| compound | symmetry | method | result | observed |
|---|---|---|---|---|
| C11H11NO6 | P-1 | r²SCAN+rVV10 shifted to the HSE06 gap | refractive index at long wavelengths 1.73; electronic permittivity 3.00; refractive index at 589 nm 1.78; birefringence at long wavelengths 0.283; birefringence at 589 nm 0.345; Abbe number 19 | - |
| NaMgP | P4/nmm | r²SCAN shifted to the HSE06 gap | refractive index at long wavelengths 2.44; electronic permittivity 5.96; refractive index at 589 nm 2.67; birefringence at long wavelengths 0.065; birefringence at 589 nm 0.094; onset of direct absorption at 1 per μm 2.59 eV | - |
| K3LuF6 | C2/m | r²SCAN shifted to the HSE06 gap | refractive index at long wavelengths 1.39; electronic permittivity 1.93; refractive index at 589 nm 1.39; birefringence at long wavelengths 0.004; birefringence at 589 nm 0.004; Abbe number 110 | K3LuF6 (phase not stated): refractive index 1.487 (at 589 nm, greatest principal value, Ng' of crystal grains, may not be principal index) |
| ordered Na0.5Li0.5NbTe2 | P-3m1 | r²SCAN shifted to the HSE06 gap | refractive index at long wavelengths 3.72; electronic permittivity 13.8; refractive index at 589 nm 4.02; birefringence at long wavelengths 0.851; birefringence at 589 nm 1.134; onset of direct absorption at 1 per μm 1.15 eV | - |
| YBS3 | P21/c | r²SCAN shifted to the HSE06 gap | refractive index at long wavelengths 2.47; electronic permittivity 6.09; refractive index at 589 nm 2.61; birefringence at long wavelengths 0.105; birefringence at 589 nm 0.128; Abbe number 13 | - |
| C20H28Na2O26Zn | C2/m | r²SCAN+rVV10 shifted to the HSE06 gap | refractive index at long wavelengths 1.69; electronic permittivity 2.85; refractive index at 589 nm 1.74; birefringence at long wavelengths 0.333; birefringence at 589 nm 0.374; Abbe number 19 | - |
| Np2O2Te | I4/mmm | r²SCAN shifted to the HSE06 gap | refractive index at long wavelengths 2.72; electronic permittivity 7.41; refractive index at 589 nm 3.17; birefringence at long wavelengths 0.114; birefringence at 589 nm 0.291; onset of direct absorption at 1 per μm 2.26 eV | - |
| Zr2O(PO4)2 | Cmce | r²SCAN shifted to the HSE06 gap | refractive index at long wavelengths 1.76; electronic permittivity 3.11; refractive index at 589 nm 1.79; birefringence at long wavelengths 0.135; birefringence at 589 nm 0.147; Abbe number 45 | - |
| Y3InS6 | Cmc21 | r²SCAN shifted to the HSE06 gap | refractive index at long wavelengths 2.43; electronic permittivity 5.90; refractive index at 589 nm 2.56; birefringence at long wavelengths 0.083; birefringence at 589 nm 0.098; Abbe number 14 | - |
| Ba2GaTaO6 | R-3m | r²SCAN shifted to the HSE06 gap | refractive index at long wavelengths 2.02; electronic permittivity 4.07; refractive index at 589 nm 2.05; birefringence at long wavelengths 0.024; birefringence at 589 nm 0.026; Abbe number 39 | - |
| (NH4)2SnF6 | P-3m1 | r²SCAN+rVV10 shifted to the HSE06 gap | refractive index at long wavelengths 1.46; electronic permittivity 2.13; refractive index at 589 nm 1.47; birefringence at long wavelengths 0.001; birefringence at 589 nm 0.001; Abbe number 94 | - |
| RbNaPuBr6 | P-31c | r²SCAN+rVV10 shifted to the HSE06 gap | refractive index at long wavelengths 1.78; electronic permittivity 3.16; refractive index at 589 nm 1.86; birefringence at long wavelengths 0.041; birefringence at 589 nm 0.078; onset of direct absorption at 1 per μm 2.33 eV | - |
| Pb3Al2F12 | P21/c | r²SCAN shifted to the HSE06 gap + SOC | refractive index at long wavelengths 1.69; electronic permittivity 2.84; refractive index at 589 nm 1.71; birefringence at long wavelengths 0.013; birefringence at 589 nm 0.013; Abbe number 42 | - |
| ordered InSe0.25S0.75 | Pmn21 | r²SCAN+rVV10 shifted to the HSE06 gap | refractive index at long wavelengths 2.60; electronic permittivity 6.75; refractive index at 589 nm 3.15; birefringence at long wavelengths 0.171; birefringence at 589 nm 0.834; onset of direct absorption at 1 per μm 1.95 eV | - |
| RbK2GeSe3 | C2/m | r²SCAN+rVV10 shifted to the HSE06 gap | refractive index at long wavelengths 2.09; electronic permittivity 4.37; refractive index at 589 nm 2.22; birefringence at long wavelengths 0.082; birefringence at 589 nm 0.060; Abbe number 9.6 | - |
| PbAl2Cl8 | C2/c | r²SCAN shifted to the HSE06 gap + SOC | refractive index at long wavelengths 1.78; electronic permittivity 3.18; refractive index at 589 nm 1.82; birefringence at long wavelengths 0.018; birefringence at 589 nm 0.021; Abbe number 28 | - |